Computed values

Calculations on a neutral V_Cl center in Cs₂MnCl₆ (Fm-3m, cubic) (cell size N_atoms = 36) with r2SCAN+rVV10 yield a net spin moment of the cell of 13 μB and a largest spin moment on one atom of 3.666 μB. With DFT (PBEsol), we obtain for Na₂GaAlO₄ (I-4, tetragonal) a mean electronic relative permittivity of 2.894, a long-wavelength refractive index (mean over directions) of 1.701 and a birefringence (extraordinary less ordinary index) of 0.028. With HISS, we obtain for BaMnAs₂O₈ (C2/m, monoclinic) (remark: not the ground state) a calculated band gap of 3.89 eV. With r2SCAN+rVV10, we obtain for a Sb_Te center (site 1 of 3) in a sheet of ordered WSe₀.₅Te₁.₅ (1/18 substitution) (remark: doubtful: it includes the strain energy of another functional's geometry) a substitution energy of 1.44 eV. Calculations on Ge₅Si (P2₁/m, monoclinic) with DFT (LDA) (remark: doubtful: the gap is so narrow that the bands may be crossed or inverted) yield a calculated band gap of 0.11 eV. With HSEsol, we obtain for the (11-20) facet of K₂CuIrH₆ (P-3m1, trigonal) (8.4 Å thick film) an ionization potential of 4.38 eV. Calculations on a neutral V_Te center (next to 3 Cd and 1 Mg) in Mg₃Cd₃S₄Te₂ (Cm, monoclinic) (supercell size: 36 atoms, reference: pure elements) with r2SCAN+D3(BJ) (remark: doubtful: it includes the strain energy of another functional's geometry) yield a formation energy of 2.10 eV. Calculations on the (11-20) surface of SnGeSiO6 (P312) (7.2 Å film) with hybrid DFT (HSE06) yield a distance between the film's outermost nuclei of 6.655 Å. With DFT (r2SCAN), we obtain for Y₂Ni₃TlGe₄ (P-4m2, tetragonal) (remark: doubtful: the k-mesh, or the interpolation on it, may be too coarse) a lattice constant a of 4.110 Å and a lattice constant c of 10.30 Å. With hybrid DFT (HSE06), we obtain for the (101) surface of Mg2La3In (P4/mmm) (14.8 Å film) a density of states within about 0.2 eV of the Fermi level of 0.807 states/eV per atom. With HSE06+D3, we obtain for a two-dimensional structure of CdSn₂I₆ (C2/m, monoclinic) (layer count 2) a calculated smallest direct gap of 2.761 eV. Calculations on AuCuIn2Te4 (I-4) with hybrid DFT (HSE06) yield a formation energy of -0.38 eV per atom. With r2SCAN+D3(BJ), we obtain for a sheet of TiMoSe4 (C2/m) (2 layers) a calculated band gap of 0.00 eV. Calculations on TaNb3C2 (Pmn21) with PET-MAD-S 1.6 (machine-learned potential) yield a formation energy of -0.65 eV per atom. Calculations on a Ni_Ge center in phenacite-type Ge₃N₄ (16.7% Ni doping) with MS-B86bl yield a net spin moment of the cell of 2.083 μB and a largest spin moment on one atom of 1.216 μB. With hybrid DFT (HSE06), we obtain for the (100) surface of In2AlPSb2 (I-4m2) (8.8 Å film) an ionization potential of 5.08 eV. Calculations on CoCu3Al (I4mm) with HISS yield a net magnetic moment of 0.43 μB per atom. With r2SCAN+rVV10, we obtain for FeMoO4Cl (P4/nmm) (remark: not the ground state) a net magnetic moment of 0.71 μB per atom. Calculations on a Cd_Al center (5-fold site) in Ba₂MgAl₃Ge₄ (C222, orthorhombic) (1/9 substitution) with hybrid DFT (HSE06) yield a density of states within about 0.4 eV of the Fermi level of 0.231 states/eV per atom. Calculations on a neutral Zr interstitial in ScZrPd4Ga2 (P-6m2) (32-atom cell, from the pure elements) with PET-MAD-S 1.6 (machine-learned potential) yield a formation energy of 0.97 eV. With DFT (PBEsol), we obtain for a two-dimensional structure of WReS₃Se (remark: doubtful) a work function of 4.53 eV. Calculations on a neutral Kr interstitial in K2ZnO2 (Ibam) (30-atom cell) with hybrid DFT (HSE06) yield a calculated widest gap near the Fermi level of 3.780 eV and a calculated gap between filled and empty levels of 3.780 eV. With DFT (r2SCAN), we obtain for the (10-10) surface of MgYPd (P-62m) (19.2 Å film) a work function of 3.08 eV. With TASK, we obtain for Sc₄RhPd₃ (P4/mmm, tetragonal) a density of states within about 0.4 eV of the Fermi level of 0.557 states/eV per atom. With PET-MAD-S 1.6 (machine-learned potential), we obtain for ordered Rb₀.₅K₀.₅C (Pnma, orthorhombic) a volume of 25.5 Å³ per atom. Calculations on the (1 0 0) facet of AuCu₂SiS₄ (I-42m, tetragonal) (13.4 Å thick film) with DFT (PBEsol) yield a work function of 6.04 eV. Calculations on the (1 0 0) facet of VO₂ (I4/m, tetragonal) (5.0 Å thick film) with SOGGA yield a net magnetic moment of 0.33 μB per atom. With r2SCAN+rVV10, we obtain for a neutral Fe vacancy in YFePd6 (P4/mmm) (32-atom cell, from the pure elements) a formation energy of 1.92 eV. Calculations on Nb₂Mo₃S₇Se₃ (Cm, monoclinic) with optB88-vdW (remark: doubtful: it includes the strain energy of another functional's geometry) yield a formation energy of -1.02 eV per atom. With DFT (r2SCAN), we obtain for Sn₂Ge₆SeS₃Te₄ (Pm, monoclinic) (remark: doubtful: it includes the strain energy of another functional's geometry) an energy of mixing from SnGe3Se2Te2 and SnGe3S2Te2 in the R3m structure of 14.38 meV/atom. Calculations on the (1 0 1) facet of Ag₄Cu (P4/mmm, tetragonal) (8.4 Å thick film) with DFT (LDA) yield a work function of 4.69 eV. Calculations on the (0 1 0) facet of V₃Mo₂Ru (Cmmm, orthorhombic) (19.2 Å thick film) with DFT (PBEsol) yield a work function of 4.63 eV.